Within PBEsol ΔSCF on r²SCAN+rVV10 geometries, a surface Rh atom (bonded to 9 Rh, and to Cl of the adsorbate; 0.1 Å above the adsorbate-free surface's top heavy atom; one of 4 alike) beside intact adsorbed Si2Cl6 on bare Rh(111) (coverage 1.01 per nm²) (remark: its lab check passed, but had no case like this; at best metastable, as a reacted form is lower) is found to have a Rh 3d5/2 binding energy (referenced to the Fermi level, calibrated to one measured line) of 306.90 eV and a Rh 3d5/2 binding energy shift relative to the substrate peak of -0.32 eV.